Simulation summary

When Au$_5$La [P6/mmm] is calculated with DFT (r2SCAN), the average QTAIM charge of La is 1.78 e and the average QTAIM charge of Au is -0.36 e.
When SnGaAgSc [Pmmm] is calculated with DFT (r2SCAN), the average QTAIM charge of Sc is 1.45 e, the average QTAIM charge of Ag is -0.55 e, the average QTAIM charge of Ga is -0.41 e and the average QTAIM charge of Sn is -0.50 e.
We ran DFT (r2SCAN) on SnCrAgS$_3$ [Cmcm] and found that its average QTAIM charge of Ag is 0.27 e, its average QTAIM charge of Cr is 1.42 e, its average QTAIM charge of Sn is 1.10 e and its average QTAIM charge of S is -0.93 e.
We ran r²SCAN+rVV10 on C$_8$H$_{11}$N$_3$O$_4$ [P2$_1$] and found that its average QTAIM charge of C is 0.67 e, its average QTAIM charge of H is 0.33 e, its average QTAIM charge of O is -1.27 e and its average QTAIM charge of N is -1.33 e.
When In$_2$CaSi$_2$O$_8$ [P2$_1$/c] is calculated with DFT (r2SCAN), the average QTAIM charge of Ca is 1.67 e, the average QTAIM charge of In is 1.99 e, the average QTAIM charge of Si is 3.31 e and the average QTAIM charge of O is -1.53 e.
When C8H7KO2Se [P21/c] is calculated with r²SCAN+rVV10, the average QTAIM charge of K is 0.86 e, the average QTAIM charge of H is 0.06 e, the average QTAIM charge of C is 0.19 e, the average QTAIM charge of O is -1.21 e and the average QTAIM charge of Se is -0.37 e.
We ran DFT (r2SCAN) on CaPd [Pnma] and found that its average QTAIM charge of Ca is 1.34 e and its average QTAIM charge of Pd is -1.34 e.
When ZnAu$_4$Y$_2$Si$_3$ [P-4m2] is calculated with DFT (r2SCAN), the average QTAIM charge of Y is 1.80 e, the average QTAIM charge of Au is -1.27 e, the average QTAIM charge of Zn is 0.40 e and the average QTAIM charge of Si is 0.37 e.
When NbCrI$_6$ [Cm] is calculated with r²SCAN+U+rVV10, the average QTAIM charge of Cr is 1.17 e, the average QTAIM charge of Nb is 1.51 e and the average QTAIM charge of I is -0.45 e.
We ran DFT (r2SCAN) on C49 zirconium disilicide and found that its average QTAIM charge of Zr is 1.43 e and its average QTAIM charge of Si is -0.71 e.
We ran DFT (r2SCAN) on Ti$_3$PdSr$_4$O$_{12}$ [P-1] and found that its average QTAIM charge of Sr is 1.63 e, its average QTAIM charge of Pd is 1.55 e, its average QTAIM charge of Ti is 2.32 e and its average QTAIM charge of O is -1.25 e.
When CaLa2Co4Ga2 [C2/m] is calculated with DFT (r2SCAN), the average QTAIM charge of Ca is 1.31 e, the average QTAIM charge of La is 1.24 e, the average QTAIM charge of Co is -0.66 e and the average QTAIM charge of Ga is -0.58 e.
We ran r²SCAN+rVV10 on K2Ce2PuSe6 [C2/m] and found that its average QTAIM charge of K is 0.81 e, its average QTAIM charge of Ce is 1.85 e, its average QTAIM charge of Pu is 1.80 e and its average QTAIM charge of Se is -1.19 e.
When Ba3Gd2IrO9 [P-3m1] is calculated with DFT (r2SCAN), the average QTAIM charge of Ba is 1.59 e, the average QTAIM charge of Gd is 2.09 e, the average QTAIM charge of Ir is 2.30 e and the average QTAIM charge of O is -1.25 e.
When La2Pd3Zn5 [Ibam] is calculated with DFT (r2SCAN), the average QTAIM charge of La is 1.59 e, the average QTAIM charge of Pd is -0.98 e and the average QTAIM charge of Zn is -0.04 e.
When CsAgV2Cl8 [P-3] is calculated with r²SCAN+U+rVV10, the average QTAIM charge of Cs is 0.88 e, the average QTAIM charge of Ag is 0.66 e, the average QTAIM charge of V is 1.73 e and the average QTAIM charge of Cl is -0.63 e.
When FeHf$_6$As$_2$ [P-62m] is calculated with DFT (r2SCAN), the average QTAIM charge of Hf is 0.96 e, the average QTAIM charge of Fe is -2.02 e and the average QTAIM charge of As is -1.87 e.
We ran r²SCAN+rVV10 on SrTeO$_3$·H$_2$O [P2$_1$/c] and found that its average QTAIM charge of Sr is 1.68 e, its average QTAIM charge of H is 0.63 e, its average QTAIM charge of Te is 2.29 e and its average QTAIM charge of O is -1.30 e.
When GaBaGe [P-6m2] is calculated with DFT (r2SCAN), the average QTAIM charge of Ba is 1.19 e, the average QTAIM charge of Ga is -0.29 e and the average QTAIM charge of Ge is -0.89 e.
We ran DFT (r2SCAN) on GaFe$_5$Ti$_2$B$_2$ [P4/mbm] and found that its average QTAIM charge of Ti is 1.45 e, its average QTAIM charge of Fe is -0.22 e, its average QTAIM charge of Ga is -0.14 e and its average QTAIM charge of B is -0.83 e.
We ran DFT (r2SCAN) on VCaAsO$_6$ [P-31c] and found that its average QTAIM charge of Ca is 1.68 e, its average QTAIM charge of V is 2.38 e, its average QTAIM charge of As is 2.90 e and its average QTAIM charge of O is -1.16 e.
When C$_{11}$H$_{15}$Cl$_2$NO$_6$ [P-1] is calculated with r²SCAN+rVV10, the average QTAIM charge of C is 0.52 e, the average QTAIM charge of H is 0.20 e, the average QTAIM charge of O is -1.19 e, the average QTAIM charge of N is -1.11 e and the average QTAIM charge of Cl is -0.24 e.
When GaRh$_3$Sr$_2$ [R-3m] is calculated with DFT (r2SCAN), the average QTAIM charge of Sr is 1.26 e, the average QTAIM charge of Rh is -0.86 e and the average QTAIM charge of Ga is 0.05 e.
When BaSnBi [Cmcm] is calculated with r²SCAN+rVV10, the average QTAIM charge of Ba is 1.22 e, the average QTAIM charge of Sn is -0.26 e and the average QTAIM charge of Bi is -0.96 e.
We ran DFT (r2SCAN) on GaPd$_2$La$_2$ [C2/m] and found that its average QTAIM charge of La is 1.37 e, its average QTAIM charge of Pd is -1.28 e and its average QTAIM charge of Ga is -0.19 e.
We ran r²SCAN+U on PtNi$_2$Na$_2$O$_6$ [C2/m] and found that its average QTAIM charge of Na is 0.88 e, its average QTAIM charge of Ni is 1.43 e, its average QTAIM charge of Pt is 1.59 e and its average QTAIM charge of O is -1.03 e.
When Ga$_{16}$Co$_3$Er$_4$ [P4/mmm] is calculated with DFT (r2SCAN), the average QTAIM charge of Er is 1.45 e, the average QTAIM charge of Co is -0.55 e and the average QTAIM charge of Ga is -0.26 e.
When Cs$_2$Ge$_4$O$_7$ [P-3m1] is calculated with DFT (r2SCAN), the average QTAIM charge of Cs is 0.87 e, the average QTAIM charge of Ge is 1.90 e and the average QTAIM charge of O is -1.33 e.
When BaMgSn3 [I4mm] is calculated with DFT (r2SCAN), the average QTAIM charge of Ba is 1.30 e, the average QTAIM charge of Mg is 1.43 e and the average QTAIM charge of Sn is -0.91 e.
When MgSO$_4$ (magnesium sulphate) [Cmcm] is calculated with DFT (r2SCAN), the average QTAIM charge of Mg is 1.79 e, the average QTAIM charge of S is 4.13 e and the average QTAIM charge of O is -1.48 e.
When Mn$_8$Ta$_3$Si [P3m1] is calculated with DFT (r2SCAN), the average QTAIM charge of Ta is 0.77 e, the average QTAIM charge of Mn is -0.22 e and the average QTAIM charge of Si is -0.52 e.
When GaCuNiCa$_2$ [Imm2] is calculated with DFT (r2SCAN), the average QTAIM charge of Ca is 1.30 e, the average QTAIM charge of Ni is -0.99 e, the average QTAIM charge of Cu is -0.85 e and the average QTAIM charge of Ga is -0.77 e.